Within r2SCAN, a Pt-for-Cu substitution (Pt_Cu) in roquesite (CuInS2) (x_Pt = 10%) is found to have a unit cell dimension a of 5.532 Å, a c lattice constant of 11.15 Å, a doped-site bond distance d_avg, averaged over the 4 nearest neighbours of 2.382 Å and a lattice volume change on a per-atom basis of 0.603 %.

The (11-20) surface of AlB2-type HfB2 (P6/mmm) (9.4 Å film) was studied in r2SCAN, where its average nearest-neighbor distance equals 2.006 Å, its slab thickness d between the centres of the outermost atoms equals 7.960 Å and its minimum interatomic distance equals 1.728 Å.

Within PBEsol, the MgMnPd6(100) surface (I4mm) (3.9 Å thick) is found to have a net magnetic moment μ of 0.59 Bohr magnetons per atom.

Within evGW0@r2SCAN, HfZr2TiS4O4 (C2) is found to have a calculated bandgap of 1.88 eV.